Calculations on Cs2AuBr [P4/mmm] with WC yield a formation energy from the elements of -1.0 eV per atom.
With rMS-RPBEl, we obtain for Fe6ZnSi [P4/mmm] a formation energy from the elements of -0.1 eV per atom.
With DFT (PBEsol), we obtain for Cs2MgSiTe4 [I-42m] a formation energy from the elements of -0.7 eV per atom.
Calculations on HfTa2Ru3 [P4/mmm] with MS2 (remark: doubtful: it includes the strain energy of another functional's geometry) yield a formation energy from the elements of -0.5 eV per atom.